formula; space group; system; theory; remark; electron effective mass m* [m_e]; experimental value
cadmium metagermanate; R-3c, #167; (0001) in-plane biaxial strain of +2%, no out-of-plane cell relaxation; WC; -; 0.15; -
B1 sodium iodide; -; -; GLLB-SC; -; 0.31; -
h-BN; P63/mmc; at 4.5 GPa; r²SCAN+rVV10; -; 0.43; -
Zn6S5Te; Cm, #8; uniaxial strain ε = +2% along [100]; DFT (PBE); -; 0.15; -
lithium tetrathiophosphate; I-42m, #121; +0.75% equibiaxial strain in (110); PBE+D3(BJ); doubtful; 1.12; -
indium(II) sulfide; C2/m, #12; -0.5% equibiaxial strain in (001); rev-vdW-DF2; -; 0.28; unstrained InS (orthorhombic, Pnnm): electron mass = 0.4 m_e
ordered Sn0.75Si0.25O2; P2/m, #10; pressure: 20 GPa; DFT (PBEsol); -; 0.28; -
AgGaSeS; I212121, #24; -2% equibiaxial strain in (001); GLLB-SC; -; 0.14; -